First-principles data

At the transition-state theory on r²SCAN+rVV10 (no better than guessing on published processes) level, the initial uptake of tetrakis(dimethylamido)hafnium after the inhibitor aniline (100 Pa; a layer with a one-molecule gap in each cell wherever it stays) on bare W(110) surface relative to amorphous Ta2O5 with 4.7 OH nm⁻² (gas-phase precursor at a pressure of 10 Pa) (remark: this method missed its lab check on sticking probabilities; first steps on ideal surfaces, not a film's selectivity; one patch of a glass that a learned potential made; the slab has a lower form; this approach missed its lab check on selectivity; uptake on Ta2O5 is rough; uptake on W(110) may be too high) shows a log10 of the uptake rate ratio of W(110) to Ta2O5 at 150 °C of 0.0, a log10 of the uptake rate ratio of W(110) to Ta2O5 at 250 °C of 6.5 and a log10 of the uptake rate ratio of W(110) to Ta2O5 at 350 °C of 7.2.